First-principles data

crystal  symmetry  case  theory  remark  result
rhombohedral cesium trichlorogermanate  R3m, rhombohedral  [1-100] axis strained uniaxially by -0.75%  DFT-PBE  -  energy relative to the unstrained cell 0.113 meV/atom; uniaxial stress, positive in tension -0.098 GPa
BiSbSeTe2  -  2D slab, uniaxial Δa/a0 = +3%, with a the shortest lattice vector  PET-OMat-S (machine-learned potential)  -  energy relative to the unstrained cell 4.338 meV/atom; uniaxial stress, positive in tension 1.396 N/m
NaLiNb2O6  R3  +1% biaxial strain in the (10-10) plane, other dimensions held  PET-OMAD-S (machine-learned potential)  -  energy relative to the unstrained cell 1.637 meV/atom; mean in-plane stress, positive in tension 2.253 GPa
MoAlGe  P3_212, trigonal  (0001) biaxial strain, ε = +2.4%  CHGNet 0.3.0 (machine-learned potential)  -  energy relative to the unstrained cell 6.950 meV/atom; mean in-plane stress, positive in tension 3.192 GPa
CdZn2O3  Cmc2_1, orthorhombic  (001) biaxial strain, ε = +1%  MACE-MPA-0 (machine-learned potential)  -  energy relative to the unstrained cell 1.372 meV/atom; mean in-plane stress, positive in tension 1.585 GPa
PtPdSi2  Pmn21  -3% biaxial strain in the (001) plane  PET-OMat-S (machine-learned potential)  -  energy relative to the unstrained cell 20.02 meV/atom; mean in-plane stress, positive in tension -6.945 GPa
GeBiSbTe4  P2, monoclinic  +2.4% equibiaxial strain in (001), other strain components zero  SevenNet-l3i5 (machine-learned potential)  -  energy relative to the unstrained cell 6.241 meV/atom; mean in-plane stress, positive in tension 1.149 GPa
Pt4Ni2CuAgAl8  Imm2  +3% biaxial strain in the (001) plane, other dimensions held  DFT-PBE  doubtful  energy relative to the unstrained cell 23.85 meV/atom
ScBi2FeO6  R3, rhombohedral  (0001) biaxial strain, ε = -1%  CHGNet 0.3.0 (machine-learned potential)  -  energy relative to the unstrained cell 1.619 meV/atom; mean in-plane stress, positive in tension -1.928 GPa
NbWAl10  P312  +1.5% biaxial strain in the (0001) plane, other dimensions held  MACE-MPA-0 (machine-learned potential)  -  energy relative to the unstrained cell 6.661 meV/atom; mean in-plane stress, positive in tension 4.386 GPa
scandium orthoaluminate  R3c, rhombohedral  (0001) biaxial strain, ε = +1.6%  DFT-PBEsol  -  energy relative to the unstrained cell 7.144 meV/atom; mean in-plane stress, positive in tension 7.364 GPa
FePtNi6  P4/mmm, tetragonal  +1.5% [001] uniaxial strain, lateral dimensions fixed  SevenNet-0 (machine-learned potential)  -  energy relative to the unstrained cell 1.947 meV/atom; uniaxial stress, positive in tension 3.602 GPa
ordered In0.5Ga0.25Sc0.25N  I-4, tetragonal  (100) biaxial strain, ε = +2.4%  DFT-PBEsol  -  energy relative to the unstrained cell 6.626 meV/atom; mean in-plane stress, positive in tension 3.109 GPa
ordered Ge0.25Si0.75  R3m, rhombohedral  (0001) biaxial strain, ε = -0.75%  SevenNet-l3i5 (machine-learned potential)  -  energy relative to the unstrained cell 1.310 meV/atom; mean in-plane stress, positive in tension -1.329 GPa
Sr2Ti2Sb2OF2  I4/mmm, tetragonal  (001) biaxial strain, ε = +1%  PET-OMat-S (machine-learned potential)  -  energy relative to the unstrained cell 1.991 meV/atom; mean in-plane stress, positive in tension 1.533 GPa
TiCrC2  R-3m, rhombohedral  -3.6% [0001] uniaxial strain, lateral dimensions fixed  PET-OMat-S (machine-learned potential)  -  energy relative to the unstrained cell 17.31 meV/atom; uniaxial stress, positive in tension -16.85 GPa